amorphous Sb32Se68 | r²SCAN+rVV10 | average BEC of Sb: 3.01 e | average BEC of Se: -1.42 e
a-Sb$_{27}$Se$_{73}$ | r²SCAN+rVV10 | average BEC of Sb: 2.80 e | average BEC of Se: -1.05 e